First-principles data

orthorhombic SiP2 (Pnma), sheet, 3 layers
functional: HSE06+D3(BJ)
remark: doubtful
conduction-band effective mass: 0.24 m_0